At the r²SCAN+rVV10 level, N-covered RuAl(110) at a coverage of 8.0 N atoms/nm², starting from the clean surface (lateral cell area of 1.00 nm²) (remark: a rebuilt layer, which a real surface needn't reach; r2SCAN+rVV10's magnetism here may be an artefact; this method missed its lab check on level shifts) shows a φ of 4.74 eV and a change in work function from the unmodified surface of -0.09 eV.